DFT-r2SCAN gives aluminum-site yttrium adjacent to interstitial hydrogen in 2H-AlN a (-/+) transition level above the valence band of 2.79 eV.

r2SCAN with HSE06 band edges gives a gallium-on-vanadium antisite in orthorhombic GaVO$_4$ (No. 63) a (2-/-) double acceptor level above the valence band of 2.47 eV and a (2-/-) double acceptor level below the conduction band of 2.30 eV.

DD-RSH-CAM gives La on Hg's site in HgZnS2 (P-4m2) a (0/+) donor level above the valence band of 1.91 eV and a (0/+) donor level below the conduction band of 0.00 eV.

r2SCAN+rVV10 with HSE06 band edges gives a tellurium-on-tantalum antisite in hexagonal Ta$_6$O$_{13}$(TeO$_3$)$_2$ (No. 176) a (-/+) transition level above the valence band of 2.54 eV and a (-/+) transition level below the conduction band of 1.80 eV.

r2SCAN with HSE06 band edges predicts that interstitial hydrogen in rhombohedral Li$_7$NbO$_6$ (No. 146) (remark: further charges may be stable; The perfect crystal gains by a distortion that a defect or a carrier set off in another calculation, so it is probably unstable at 0 K, and these numbers are for the undistorted form) has a (-/+) transition level above the valence band of 4.28 eV and a (-/+) transition level below the conduction band of 1.08 eV.

DFT-HSE06 predicts that a tellurium self-interstitial in monoclinic Ge(TeO$_3$)$_2$ (No. 14) (remark: further charges may be stable) has a (2+/4+) transition level above the valence band of 1.06 eV, a (2+/4+) transition level below the conduction band of 4.32 eV, a (+/2+) double donor level above the valence band of 2.63 eV, a (+/2+) double donor level below the conduction band of 2.75 eV, a (0/+) donor level above the valence band of 2.66 eV and a (0/+) donor level below the conduction band of 2.72 eV.

r2SCAN with HSE06 band edges predicts that magnesium-site aluminum in chalcopyrite MgSiP$_2$ (No. 122) (remark: further charges may be stable) has a (0/+) donor level above the valence band of 1.95 eV and a (0/+) donor level below the conduction band of 0.05 eV.

DFT-HSE06 predicts that nitrogen-site oxygen in hexagonal antiperovskite Ba$_3$SbN has a (0/+) donor level above the valence band of 1.43 eV and a (0/+) donor level below the conduction band of 0.00 eV.

DFT-HSE06 gives interstitial hydrogen in monoclinic LuY$_3$O$_6$ (No. 5) a (-/+) transition level above the valence band of 3.41 eV and a (-/+) transition level below the conduction band of 2.19 eV.

r2SCAN with HSE06 band edges predicts that Cl on Se's site in PtSnSe (Pca21) (remark: further charges may be stable) has a (0/+) donor level above the valence band of 0.64 eV and a (0/+) donor level below the conduction band of 0.00 eV.

DFT-HSE06 predicts that oxygen-site fluorine in cubic CaSc$_2$O$_4$ (No. 227) (remark: further charges may be stable) has a (0/+) donor level above the valence band of 5.52 eV and a (0/+) donor level below the conduction band of 0.05 eV.

r2SCAN with HSE06 band edges predicts that arsenic-site sulfur in monoclinic SrGa$_2$As$_2$ (No. 10) (Wyckoff position 2n (0.24, 0.5, 0.02)) (remark: further charges may be stable) has a (-/+) transition level above the valence band of 0.75 eV and a (-/+) transition level below the conduction band of 0.07 eV.